Computed values

At the HISS level, the (100) surface of La4HfAs5 in I4 (14.1 Å film) shows a work function φ of 3.24 eV.
At the HSE06 level, a (10-10)-oriented MgPdGa surface in P-62m (21.3 Å film) shows a work function φ of 4.25 eV.
According to MACE-MPA-0 (machine-learned potential), V3Mo3Al in P-1 has a lowest Γ-point phonon frequency excluding acoustic modes (imaginary reported as negative) of 150.0 cm-1.
Measurements on Ga2S3 (Cc) find a band gap of 3.2 eV. According to PBEsol, monoclinic Ga2S3 in Cc has a theoretical maximum gap around the Fermi energy of 1.639 eV and a theoretical highest occupied to lowest unoccupied eigenvalue gap of 1.639 eV.